Calculated properties

1. hexagonal La2O3, Zr-vacancy pair (Zr_La–V_O), charge 0, spin 1/2, on the O site with 4 La at a mean 2.39 Å, about Cs symmetry, nucleus: La with 7 O at 2.36 to 2.69 Å, 3.99 Å from the atom with the most spin, mean of 2 alike: r2SCAN on HSE06 geometries (remark: hardly checked against measurements for such a metal; this charge is never the stable one; the orbital term is left out, and may be large; the isotropic part lacks core polarization) ¹³⁹La isotropic hyperfine coupling constant 8.58 MHz, anisotropic ¹³⁹La hyperfine coupling constant b (A∥ = a + 2b) 0.47 MHz
2. α-cristobalite SiO2(101) with 4.9 single silanols per nm², reaction O-BMe2* + O3 → O-BMe(OOOMe)* (oxidant's insertion; following O-H* + BMe3 → O-BMe2* + CH4; the grafted B is bonded to one O of the surface), 1.63 nm² cell: transition-state theory on RPBE//r2SCAN+rVV10 (remark: not checked against measurements; a barrierless path may exist; a lower path may exist; one determinant describes ozone poorly; other bonds change too) log10 of the gas-surface reaction rate in s⁻¹ per free site at a reactant gas pressure of 1 Torr and 100 °C -3.4, log10 of the gas-surface reaction rate in s⁻¹ per free site at a reactant gas pressure of 1 Torr and 200 °C -2.3, log10 of the gas-surface reaction rate in s⁻¹ per free site at a reactant gas pressure of 1 Torr and 300 °C -1.6, log10 of the gas-surface reaction rate in s⁻¹ per free site at a reactant gas pressure of 1 Torr and 400 °C -1.0
3. Si dangling bond (backed by two Si and one Ge) with added H near the interface of SiO2 on Si0.5Ge0.5(001) strained to Si, 0.8 Å deep in Si0.5Ge0.5, measured from interface 2: DFT (r2SCAN) (remark: one site in one model; a lower structure may be missing; the same calculation in HSE06 missed its lab check) energy change upon passivation, with atoms supplied by or released as H2 molecules and the Fermi energy at the center of the Si0.5Ge0.5 bandgap (negative when exothermic) -1.05 eV
4. C in Fd-3m, Sn on C's site next to interstitial C, charge +1, Cs symmetry, atom: the defect's C, with 3 C as neighbours: DFT (r2SCAN) (remark: the defect has a further local mode, which wasn't calculated) on-site IFC along the stiffest principal axis (rest of the lattice fixed) 112.3 eV/Å², on-site force constant along the intermediate principal axis (all other atoms fixed) 78.2 eV/Å², on-site force constant along the softest direction (all other atoms fixed) 11.2 eV/Å²
5. a shorted capacitor of polar (Pca21) Hf0.5Zr0.5O2 (001) between W(110) electrodes, 8 cation planes thick, ordered alloy, bcc W strained to fit the film, abrupt single-domain model, polarization counted from cubic fluorite, with Sc in place of all the outermost cations and 1/2 O removed for each outermost cation at its top interface, polarized away from the top interface, planes counted from the interface that the polarization points away from: r2SCAN+rVV10 (remark: not checked against measurements) average Bader charge of the cations in cation plane 1 1.99 e, average Bader charge of the cations in cation plane 2 2.66 e, average Bader charge of the cations in cation plane 3 2.67 e, average Bader charge of the cations in cation plane 4 2.67 e, average Bader charge of the cations in cation plane 5 2.67 e, average Bader charge of the cations in cation plane 6 2.67 e
6. diffusion of the pair of substitutional S and a vacancy on Si sites along the (113) twin boundary in C54 TiSi2, axis convention a < b < c (shortest to longest): RPBE (remark: not checked against measurements) energy of the defect at the boundary minus that of the same defect in bulk TiSi2 -1.67 eV
7. reaction Ni(acac)2* → Ni(acac)* + acac* on Ni/Si-terminated NiSi(111) precovered with 3.9 I per nm², 1.54 nm² cell, acac: acetylacetonate: harmonic transition-state theory on rev-vdW-DF2 (remark: this method missed its lab check on clean surfaces' barriers; no saddle, and the path may rise further; may be too fast, as any rise to the separated fragments isn't counted; DFT didn't follow the whole path) log10 k_fwd (s⁻¹) at 200 °C 9.7, log10 k_fwd (s⁻¹) at 300 °C 10.3, log10 k_fwd (s⁻¹) at 400 °C 10.7, log10 of the reactive sticking probability at 300 °C, assuming no blocking by the layer 0.0
8. an O vacancy in amorphous In-Sn-Zn oxide (In:Sn:Zn = 4:1:1), Fermi level at the conduction band minimum, against ½O2: hybrid DFT (HSE06) (remark: a learned potential made the glass; not checked against measurements) SD of E_form over sites (charge state +2) 0.63 eV